Calculated properties

r²SCAN gives Si2O(PO4)2 in P-1 an atomic volume of 10.8 Å³/atom.

PBE with independent particles and HSE06's gap, at 589 nm predicts that KMg4As3 in R-3m (gap: HSE06, wavelength: 589, thickness: 500) has a real refractive index (589 nm) of 3.14 and an optical birefringence at 589 nm of 0.078.

r2SCAN+rVV10, for the best-conducting or the mean polarisation predicts that Ca2P in R-3m has a photon energy at which the interband ε2 reaches 1 for the best-conducting or the mean polarization of 1.22 eV and a lowest plasmon energy (best-conducting or mean polarization) of 0.98 eV.

r2SCAN+rVV10 gives CuSe2Cl in I2_12_12_1 a magnetic moment of 0.00 μ_B/atom.

r²SCAN gives CuScS2 in P3m1 a hole density-of-states effective mass of 1.33 m₀ and a splitting between the top two valence bands at the VBM of 0.00 eV.

HSE06 gives SbOCl in P21/m a computed minimum direct band gap of 3.13 eV.

at 0 K, r2SCAN predicts that Ba2MoO5 in Pna2_1 has a maximum rij^S of 7.80 pm/V, a maximum clamped electro-optic figure of merit n³r of 72.6 pm/V and a max. n³r^S/ε (ε parallel to the field) of 2.44 pm/V.

at 0 K, r2SCAN predicts that rhombohedral perovskite RbGeBr3 has a maximum rij^S of 35.43 pm/V, a largest n³r at constant strain of 318.6 pm/V and a maximum clamped electro-optic figure of merit n³r/ε (ε along the field) of 21.42 pm/V.

a learned potential, which relaxed it where DFT didn't predicts that Ti2CuB2 in P-6m2 has a volume from machine-learning force field relaxation without DFT refinement of 11.37 Å³/atom, an energy of formation from structural optimisation using only a machine-learning force field of -0.508 eV/atom and an energy above hull (E_hull) from relaxation with only a machine learning interatomic potential of 167 meV atom⁻¹.

isotropic Eliashberg theory in PBEsol predicts that ScBe in Pm-3m has an isotropic Migdal–Eliashberg critical temperature of 2.3 K.

r2SCAN+U, at 0 K, by one route gives LiNbO3-type FeGaO3 a Ps of 110.9 μC/cm².

HSE06 gives β-HfMo2O8 in C2/c a computed band gap Eg of 4.38 eV.

r²SCAN predicts that Ba2Pd in Pnma has a √⟨v_F²⟩ of 2.85 10⁵ m/s and a maximum-to-minimum plasma frequency ratio of 1.71.

DD-r2SCANH with spin-orbit coupling predicts that RhAsO4 in I4_1md has a minimum direct energy gap less the fundamental gap with the dielectric-dependent hybrid DD-r²SCANH of 0.29 eV.

phonons alone in r2SCAN, at 300 K predicts that Mg2InN in P6_3/mmc has an electron mean free path λ at 300 K (r2SCAN) of 4.8 nm.

PBEsol, fully quasi-harmonic predicts that AlSiS4 in C2/m has a fully quasi-harmonic average linear thermal expansivity at 300 K using the PBEsol functional of 6.6 ppm/K.

HSE06 predicts that HfS2I2 in C2/m has a computed band gap Eg of 2.40 eV.

r²SCAN predicts that Y2Ni2Sn in Immm has a Drude plasma frequency calculated with r2SCAN of 3.64 eV, a r2SCAN resistivity of a square wire of width 8 nm at 300 K of 42.5 uOhm cm, an electrical resistivity due to phonon scattering at 77 K, calculated with Ziman's formula and the r2SCAN functional of 6.93 uOhm cm, a r2SCAN phonon-limited TCR at 300 K of 0.35 % per K, a Drude relaxation time at 300 K (r2SCAN) of 9.9 fs and a resistivity ratio of the least conductive to the most conductive direction at the r2SCAN level of 2.

vdW-DF-cx gives BaPb2Cl6 in P-62m an energy above the convex hull of competing phases of 31 meV atom⁻¹.

r2SCAN with independent particles and HSE06's gap, where absorption reaches 1 per μm predicts that chalcopyrite CdGeP2 (gap: HSE06, wavelength: 589, thickness: 500) has a photon energy at which the absorption coefficient reaches 1 μm⁻¹ of 1.88 eV.

r2SCAN with spin-orbit coupling predicts that CsSnBiAs2 in P3m1 has a r2SCAN+SOC band gap of 0.31 eV.

r²SCAN predicts that Zr2PN in P63/mmc has a computed band gap Eg of 0.00 eV.

r2SCAN+rVV10 predicts that CsCdSb in P63/mmc has an energy above the convex hull of competing phases of 18 meV atom⁻¹.

r2SCAN+rVV10 predicts that Ba3GeS5 in Pnma has a formation energy per atom of -1.90 eV/atom.

HSE06 predicts that AlCH in P4/nmm has a computed band gap Eg of 1.77 eV.

GGA-PBEsol predicts that Ba2GaSi3 in P-6m2 has a formation energy per atom of -0.47 eV/atom.

r2SCAN+D4 gives LiIBr2 in P4_2/m a smallest separation ΔE_min to the next band for near-edge hole states of 0.63 eV, an effective hole mass mh* along the direction of smallest mass of 1.02 m₀, a maximum eigenvalue of the hole effective-mass tensor of 1.94 m₀, a splitting between the top two valence bands at the VBM of 0.84 eV and a limited electron density-of-states effective mass of 3.16 m₀.

PET-OMAD, Reuss's bound at 300 K, on a structure that the potential relaxed and DFT didn't gives In3SbTe2 in P-3m1 a bulk modulus in the Reuss approximation at 300 K computed with a machine-learned force field of 41 GPa.

GGA-PBEsol gives RePt6Cu2 in P-3m1 a magnetic moment of 0.00 μ_B/atom.

r²SCAN predicts that SmCo2N2 in I4/mmm (remark: 4f moments left out) has a maximum local magnetic moment of 2.15 μ_B, a μ_0M_s of 0.00 T, an abs(P(EF)) of 0.0 % and an E(lowest non-FM order) − E(FM) of -18 meV per magnetic atom.

HSE06 gives Ba2Ag2O in Ibam a computed band gap Eg of 0.00 eV.

r2SCAN, of the electrons alone, at long wavelengths predicts that CsBF4 in P4/n has a refractive index of 1.399 and a linear birefringence of 0.004. Experimentally, CsBF4 (orthorhombic, Pnma) has a refractive index of 1.35 (single value listed).